crystal & space group & case & method & remark & result \\
\hline
single layer of NbOI2-type NbOI2 & - & in a form with the cell's two metals shifted opposite ways, on the polar form's lattice & PBEsol & not checked against measurements & energy relative to the polar form 0.24 meV per 8-atom cell \\
dissociation of adsorbed H2 into 2 adsorbed H atoms on Mo(110) at an O precoverage of 8.0 nm⁻² & - & lateral cell area: 1.12 nm² & rev-vdW-DF2 & not checked against measurements & reaction energy (each species adsorbed separately) -0.83 eV \\
polar Pca2₁ phase of Hf0.5Zr0.5O2 with 6.25 cat.% Zn and compensating vacancies on 3.12% of O sites & - & cell and ions relaxed to zero stress, single Hf15Zr15Zn2O62 SQS cell, single-domain state, 1 along the long axis, 3 along P measured from the fluorite phase & r2SCAN+rVV10 & not checked against measurements & piezoelectric constant e33 -0.93 C/m²; piezoelectric constant e31 -0.89 C/m²; piezoelectric constant e32 -1.28 C/m²; piezoelectric constant e15 0.00 C/m²; piezoelectric constant e24 0.73 C/m² \\
dipolar dissociation (DD) channel e⁻ + SnH2Br → H⁻ + [SnHBr]⁺ + e⁻ (gas phase) & - & - & r2SCAN-D4//ωB97X-D3(BJ) & not checked against measurements & thermochemical threshold energy at 0 K 9.81 eV \\
β-Si3N4 & P63/m, no. 176 & N-on-Si antisite defect (N_Si), charge +2, spin 1/2, about Cs symmetry, nucleus: Si with 4 N at 1.73 to 1.75 Å, 3.35 Å from the atom with the most spin, mean of 2 alike & HSE06 & the isotropic part lacks core polarization & principal ²⁹Si hyperfine value (smallest in size) 1.39 MHz; principal ²⁹Si hyperfine value (middle in size) 3.10 MHz; principal ²⁹Si hyperfine value (largest in size) 3.23 MHz \\
non-polar orthorhombic (Pbcn) Hf0.5Zr0.5O2 with Mg on 3.12% of the cation sites and compensating vacancies on 1.56% of the O sites & - & stress-free, one quasi-random Zr16Hf15MgO63 cell & r²SCAN & not checked against measurements & shortest edge of the pseudocubic cell 4.953 Å; middle edge of the pseudocubic cell 5.226 Å; longest edge of the pseudocubic cell 5.712 Å \\
Ru(cyclo[CCHCHCHCH]) adsorbed on Ru/Si-terminated CsCl-type RuSi(110) & - & - & rev-vdW-DF2 & - & net Bader charge on the adsorbate -0.27 e; work function change on adsorption (one adsorbate per 0.97 nm²) -1.03 eV; highest harmonic wavenumber of the adsorbate 3146 cm-1 \\
gas-phase dissociation SnMe2I⁻ → SnMe2⁻ + I & - & - & ωB97M-V//ωB97X-D3(BJ) & not checked against measurements & dissociation energy at 0 K 3.50 eV \\
amorphous indium gallium zinc oxide with an atomic ratio of In:Ga:Zn = 2:1:1 & - & O atom (bonded to 3 In and 1 Ga; 2.45 Å from the defect) at an O vacancy (charge 0; the missing O was bonded to 3 In; nearest metals In at 1.7 Å, In at 1.9 Å, In at 2.3 Å, In at 3.1 Å and Ga at 3.3 Å) & HSE06 on r2SCAN geometries & such values missed their lab check; a learned potential made the glass & quadrupole coupling C_Q of ¹⁷O 2.63 MHz \\
Ge & P63/mmc, no. 194 & interstitial He at the I3 (T2) stacking fault on (0001), net charge 0 e & HSE06 on r2SCAN geometries (VASP) & not checked against measurements & segregation energy (on the lowest site in or beside the fault, negative if bound) -0.005 eV \\
180-degree domain wall lying in (010) in ferroelectric Pca21 HfO2 & - & with the tetragonal pattern reversed and the polar layers in register, which is locally Pbca, strained across the polar axis by -1.5% along a and 0% along b & r²SCAN & not checked against measurements & wall energy -41.9 mJ/m²; barrier for the whole wall to move one step (with oxygen crossing the cation plane) 250.5 mJ/m²; change in polarization across the wall (with oxygen crossing the cation plane) 137.1 μC/cm² \\
interstitial hydrogen in amorphous indium gallium zinc oxide (In:Ga:Zn = 3:1:1) & - & averaged over sites & HSE06 (relaxed in HSE06) & a learned potential made the glass; probably too shallow; leaves out levels buried in the valence band, so may be too shallow & filled Kohn-Sham level of H relative to the conduction band minimum (charge -1) -1.78 eV \\
interstitial H in a heterostructure of monoclinic HfO2(010) between TiN(001) electrodes & - & in the electrode, 3.1 Å from interface 1, 9.4×10¹³ cm⁻² & PBEsol & one site in one model & Bader charge of the H atom -0.32 e \\
diamond cubic Si & Fd-3m, no. 227 & B interstitial (B_i), net charge +1 e & HSE06 & from a small supercell, whose images affect the defect strongly & distance from B to Si (the nearest Si) 2.01 Å; stretching force constant between B and Si (the nearest Si) 8.8 eV/Å²; distance from B to Si (the 2nd nearest Si) 2.09 Å; stretching force constant between B and Si (the 2nd nearest Si) 6.4 eV/Å²; distance from B to Si (the 3rd to 5th nearest Si) 2.25 Å; stretching force constant between B and Si (the 3rd to 5th nearest Si) 2.3 eV/Å² \\
V_O–Cl complex near the a-Al2O3/a-InGaZnO4 interface & - & at a depth of 1.5 Å in amorphous InGaZnO4 from interface 1 & HSE06 & one site in one model; the carrier is trapped on other atoms nearby; not checked against measurements & binding energy (positive if bound) relative to a free Cl atom (charge +1 before and after) 3.66 eV \\
tetragonal (P42/nmc) Hf0.5Zr0.5O2 with Mg on 3.12% of the cation sites and compensating vacancies on 1.56% of the O sites & - & clamped to the polar phase's (111) plane at +1% biaxial strain, in its own lowest orientation, one quasi-random Zr16Hf15MgO63 cell & LDA & the same calculation in r2SCAN+rVV10 missed its lab check; the tetragonal cell is distorted, and is tetragonal only on average & mean static permittivity (at fixed strain) 35.6; static permittivity normal to the film (at fixed strain, with its fourfold axis at about 55° to the film's normal) 31.3; lowest principal static permittivity (at fixed strain) 20.7; middle principal static permittivity (at fixed strain) 39.7; highest principal static permittivity (at fixed strain) 46.2 \\
single Cr atom on free-standing graphene with a four-atom hole made by removing one C and the three atoms bonded to it, whose 6 rim atoms each carry one H & - & - & rev-vdW-DF2 on r2SCAN+rVV10 geometries & the same calculation in r2SCAN+rVV10 missed its lab check; a lower path may be missing; may not be converged & energy relative to the free atom (at the transition state for passing through) -1.24 eV; energy relative to an adatom on the pristine sheet (at the transition state for passing through) -0.83 eV \\
low-density amorphous InGaZnO4 (4.75 g/cm³) & - & O vacancy (charge +1; the missing O was bonded to 2 In and 1 Ga; nearest metals In at 1.8 Å, Ga at 2.0 Å, Zn at 3.0 Å, In at 3.1 Å and Ga at 3.4 Å) & LAK on r2SCAN geometries & not checked against measurements; a learned potential made the glass; this form is never the stable one in HSE06 & standard deviation of the whole ESR pattern from In, Ga and H hyperfine splittings 183.7 mT; standard deviation of the whole ESR pattern from In, Ga and H hyperfine splittings (without the nucleus that adds most) 29.3 mT; participation ratio of the spin (as a share of a cell of about 170 atoms) 0.050 \\
Σ3 (11 11 -1)/(115) [1-10] asymmetric tilt grain boundary in copper, fcc phase & - & - & r2SCAN + Landauer transport & this method missed its lab check & specific resistance 0.105 fΩ m²; mean electron reflection probability (incident from the (11 11 -1) grain) 12.4 %; mean electron reflection probability (incident from the (115) grain) 9.05 %; Landauer conductance per area 1.027 ×10¹⁵ S/m² \\
ordered Hf0.5Zr0.5O2 & Pc, no. 7 & Sb substitutional on Hf (Sb_Hf), polar orthorhombic phase, Hf and Zr in alternate (001) planes, charge -1, atom: O with 2 Zr at 2.09 to 2.20 Å, 1 Hf at 2.10 Å and 1 Sb at 2.56 Å, 2.6 Å from the defect & HSE06 ΔSCF on r2SCAN geometries & such values missed their lab check & core-level O 1s binding-energy shift (relative to the same site in the perfect crystal) -0.80 eV; core-level O 1s binding-energy shift (relative to the mean over O's sites in the perfect crystal) -0.56 eV \\
the gas-phase ion-pair formation e⁻ + InMe(vinyl) → InMe⁺ + C2H3⁻ + e⁻ & - & - & r2SCAN-D4//ωB97X-D3(BJ) & not checked against measurements & thermochemical threshold energy at 0 K 8.20 eV \\
gas-phase reaction MoO2I → MoO2 + I & - & - & CCSD(T)//PBE0-D3(BJ) & not checked against measurements; a large T1 diagnostic & reaction enthalpy at 298 K 314.2 kJ/mol \\
He + Cl system (two neutral atoms in free space) & - & lowest-energy electronic solution found, head-on encounter, energy as ECM & scalar-relativistic r2SCAN & not checked against measurements & distance of closest approach (at 1 eV) 1.711 Å; distance of closest approach (at 3 eV) 1.402 Å; distance of closest approach (at 10 eV) 1.051 Å; distance of closest approach (at 30 eV) 0.761 Å; distance of closest approach (at 100 eV) 0.531 Å; distance of closest approach (at 300 eV) 0.3493 Å \\
adsorbed O atom on NiSi2(111) with Si termination & - & O coverage 2.0 atoms/nm², lowest-energy site & rev-vdW-DF2 & - & vibrational frequency of O in the fixed host (lowest of three modes) 167 cm⁻¹; vibrational frequency of O in the fixed host (middle of three modes) 240 cm⁻¹; vibrational frequency of O in the fixed host (highest of three modes) 743 cm⁻¹ \\
interstitial C near the interface of SiO2 on the polar faces of 4H-SiC & - & 4.5 Å into the amorphous SiO2 from interface 2, the C face, (000-1), of 4H-SiC against SiO2, bonded to 1 O + 1 Si at charge +2, bonded to 1 O + 2 Si at charge -2 & HSE06 & one site in one model; shallow levels aren't counted; includes a wider rearrangement of the stack & stable charge with the Fermi level at the VBM of 4H-SiC 1 e; stable charge with the Fermi level at the CBM of 4H-SiC -1 e \\
HCOOH adsorbed on TiN(111), with a full layer of NH in the places of the next N & - & coverage 1.08 per nm², intact & r2SCAN+rVV10 & an idealized termination & net Bader charge on the adsorbate -0.05 e; work function change on adsorption 0.34 eV \\
WCl* dissociation to W* and Cl* on the W(110) surface & - & - & r2SCAN+rVV10//rev-vdW-DF2 & this method puts whole depositions too far uphill & reaction energy (each species adsorbed separately) -0.03 eV \\
amorphous SiO2 with 4.1 OH per nm² & - & reaction OH* + Hhfac → hfac* + H2O (Hhfac = hexafluoroacetylacetone (enol)), 1.45 nm² cell, gas at 10 Pa & transition-state theory on rev-vdW-DF2//r2SCAN+rVV10 & this method missed its lab check on sticking probabilities; one patch of a glass that a learned potential made; the slab has a lower form & Arrhenius activation energy of the reaction from the adsorbed state (250 °C) 1.09 eV; log10 of the rate constant of the reaction from the adsorbed state in s⁻¹ (250 °C) 0.2; log10 of the reverse rate constant in s⁻¹ (250 °C) 4.9; log10 of the reaction probability per collision (250 °C) -11.5 \\
RhSi & Pnma, no. 62 & W substitutional on Si (W_Si) & r²SCAN & - & relaxation volume (192-site supercell) 7.4 Å³; distance from the defect atom to the nearest Rh atom 2.41 Å; displacement of the W defect atom from the center of its site 0.21 Å; Bader charge of the W defect atom 1.15 e \\
hcp Ti & - & substitutional Ta atom (Ta_Ti) & RPBE & the same calculation in PBEsol missed its lab check & relaxation volume 1.0 Å³; slope of the formation energy with tensile biaxial strain in the (001) plane 5 meV/%; slope of the formation energy with tensile strain under uniaxial stress along [100] 1 meV/% \\
sapphire (Al2O3) & - & Ge–vacancy complex (Ge_Al–V_Al), charge -1, spin 1/2, about C1 symmetry, nucleus: O with 3 Al at 1.87 to 1.99 Å, with the most spin & DD-PBE0 on HSE06 geometries & - & isotropic ¹⁷O hyperfine coupling a -60.1 MHz; axial ¹⁷O hyperfine coupling b (A∥ = a + 2b) -130 MHz; quadrupole coupling eQVzz/h of ¹⁷O -13.9 MHz; net spin on the atom (in its Voronoi cell) 0.844 electrons \\
the gas-phase ion-pair formation e⁻ + GaCl2I → GaClI⁺ + Cl⁻ + e⁻ & - & - & CCSD(T)//ωB97X-D3(BJ) & not checked against measurements & thermochemical threshold energy at 0 K 8.23 eV \\